Simulation summary

formula, case, functional, remark, result
clean (110) facet of W, "reaction HfCp(NMe2)3 → C11H22HfN3* + H* (by C-H scission; HfCp(NMe2)3 = (cyclopentadienyl)tris(dimethylamido)hafnium) at a full inhibitor layer of benzaldehyde (bound by benzaldehyde → C7H5O* + ½ H2; 2.0 per nm²), less one molecule per cell,, 1.48 nm² cell", r2SCAN+rVV10, an unconfirmed saddle, "d_TS(C–H), reacting atoms 1.54 Å; d_TS(H–W), reacting atoms 1.83 Å; d_TS(C–W), reacting atoms 2.31 Å"
clean (0001) facet of Ru, "reaction HfCpCl3 → C5H4Cl3Hf* + H* (by C-H scission; HfCpCl3 = trichloro(cyclopentadienyl)hafnium) at a full inhibitor layer of (dimethylamino)trimethylsilane (bound by SiMe3(NMe2) → SiC5H14N* + ½ H2; 1.9 per nm²), 1.57 nm² cell", r2SCAN+rVV10, "the inhibitors move aside, over an unknown barrier", "d_TS(C–H), reacting atoms 1.45 Å; d_TS(H–Ru), reacting atoms 1.81 Å; d_TS(C–Ru), reacting atoms 2.16 Å"
clean (111) facet of Cu, "reaction Ru(EtCp)2 → C14H17Ru* + H* (by C-H scission; Ru(EtCp)2 = bis(ethylcyclopentadienyl)ruthenium) at a full inhibitor layer of benzotriazole (bound by benzotriazole → C6H4N3* + ½ H2; 4.7 per nm²), less one molecule per cell,, 1.48 nm² cell", r2SCAN+rVV10, "the inhibitors move aside, over an unknown barrier", "d_TS(C–H), reacting atoms 1.74 Å; d_TS(H–Cu), reacting atoms 1.58 Å; d_TS(C–Cu), reacting atoms 2.29 Å"
clean (110) facet of Mo, "reaction Mo(PhEt)2 → C16H19Mo* + H* (by C-H scission; Mo(PhEt)2 = bis(ethylbenzene)molybdenum) at a full inhibitor layer of ethanol (bound by EtOH → C2H5O* + ½ H2; 5.9 per nm²), less one molecule per cell,, 1.54 nm² cell", r2SCAN+rVV10, "an unconfirmed saddle; the inhibitors move aside, over an unknown barrier; the reference layer relaxed to a lower form", "d_TS(C–H), reacting atoms 1.43 Å; d_TS(H–Mo), reacting atoms 2.05 Å; d_TS(C–Mo), reacting atoms 2.53 Å"